Calculated properties

crystal & symmetry & system & method & result \\
\hline
AsBaHMg & P4/nmm & - & PBEsol+D3 & elastic constant C13 29.24 GPa; elastic constant C33 40.16 GPa; elastic constant C44 35.06 GPa; Poisson's ratio (Hill average) 0.216; longitudinal speed of sound in a polycrystal 4.130 km/s; transverse speed of sound in a polycrystal 2.484 km/s \\
CoCr2Se4 & C2/m & +3% biaxial strain in the (001) plane & OFR2 & net moment 1.01 μB/atom \\
PRu6Sn5 & Immm & - & HSE06 & calculated band gap 0.00 eV \\
CTe2 & P42/mnm & at 2 GPa & HISS & calculated smallest direct gap 1.057 eV \\
HfN4ScZr2 & P2/m & - & PBEsol & lattice constant a 5.523 Å; lattice constant b 3.193 Å; lattice constant c 5.538 Å; density 8.327 g/cm³; mean distance to the nearest neighbour 2.246 Å; β of the conventional cell 109.4 ° \\
CdHgS4Zn2 & Pm & - & CAM-B3LYP & calculated smallest direct gap 4.708 eV \\
Au2Pd7 & P-31m & - & EAM (force field) & shear modulus (Hill average) 41.32 GPa; Young's modulus (Hill average) 115.3 GPa; elastic constant C11 250.0 GPa; elastic constant C12 154.4 GPa; elastic constant C13 142.9 GPa; elastic constant C33 265.5 GPa \\
GeLiLuPd & F-43m & - & r2SCAN & hole mass (harmonic mean over directions) 0.192 m_e; shear modulus (Hill average) 42.98 GPa; Young's modulus (Hill average) 112.9 GPa; elastic constant C11 131.5 GPa; elastic constant C12 85.75 GPa \\